Compound & Functional & Remark & Thermodynamic threshold energy at 0 K [eV] \\
\hline
gas-phase negative ion formation via e⁻ + GeH2FCl → GeH2F + Cl⁻ & r²SCAN-D4//ωB97X-D3(BJ) & not checked against measurements & 0.58 \\